Calculated properties

(120)-oriented α-PbO2-type ZnF2 surface by r2SCAN => surface energy 0.68 J/m²
(001)-oriented KAsO3 surface (#19) by r2SCAN => surface energy 0.15 J/m²
Hf5N2 (C2/c), (112) surface by r2SCAN => surface energy 2.06 J/m²
(0001)-oriented Mn3Ge2 surface (#166) by r2SCAN => surface energy 1.34 J/m²